DFT results

We ran r²SCAN on YMgSeS (Cmcm, no. 63) and found that its average volume per atom is 22.4 A^3/atom.

We ran PBEsol, with HSE06's band energies on Be2TeSe (I-42d) (carriers: holes) and found that its percentage of hole resistivity due to acoustic phonon scattering (rounded to the nearest 5%) is 15 % and its hole DOS effective mass from the HSE06 band structure is 0.53 m_0.

We ran r²SCAN on the (10-12) facet of Y2Tc3Ru intermetallic (P6_3/mmc, no. 194) and found that its specific surface energy is 2.07 J/m².

When the silver zinc aluminum telluride AgZn2AlTe4 (I-42m, no. 121) is calculated with r²SCAN, the average volume per atom is 29.6 A^3/atom.

We ran r²SCAN+rVV10 on the cadmium scandium telluride CdScTe (P4/nmm, no. 129) and found that its formation energy from the elements is -0.77 eV/atom.

When Pt2Au4Al intermetallic (I4/mmm, no. 139) is calculated with r²SCAN, the ρ_calc is 17.59 g/cc, the formation energy with respect to competing phases is 12 meV/atom, the cohesive energy per atom is 4.44 eV/atom and the density of states at the Fermi level is 0.25 per eV per atom.

When IrZnIn2 intermetallic (P4_2/mnm, no. 136) (temperature: 300) is calculated with Boltzmann equation in r²SCAN, the direction-averaged lattice contribution to the thermal conductivity at room temperature from Boltzmann transport theory at the r2SCAN level is 3.80 W/(m K), the lattice contribution to the thermal conductivity along the least conducting axis at room temperature, calculated by solving the BTE with the r²SCAN functional is 3.74 W/(m K), the lattice thermal conductivity anisotropy ratio κ_max/κ_min at room temperature (BTE, r2SCAN) is 1.02, the r2SCAN Boltzmann-equation mean phonon linewidth relative to frequency at room temperature is 1.38 % and the proportion of κL due to wave-like phonon tunnelling at room temperature (Boltzmann equation, r2SCAN) is 4.35 %.

We ran vdW-DF3-opt2 on ZnTc2O8 (P-3) and found that its calculated energy gap is 3.03 eV.

We ran r²SCAN+U on NiTaO4 (I41md) and found that its ρ_calc is 7.83 g/cc and its formation energy with respect to competing phases is 90 meV/atom.

When Ca2Pd3Zn intermetallic (R-3m, no. 166) is calculated with r²SCAN, the ρ_calc is 6.90 g/cc, the formation energy with respect to competing phases is -36 meV/atom, the cohesive energy per atom is 3.72 eV/atom and the density of states at the Fermi level is 0.30 per eV per atom.

We ran r²SCAN on Pd3Ga intermetallic (I4/mmm, no. 139) and found that its calculated energy gap is 0.00 eV.

We ran r²SCAN on Be2Ge3O8 (Pmn2_1, no. 31) and found that its calculated energy gap is 3.06 eV.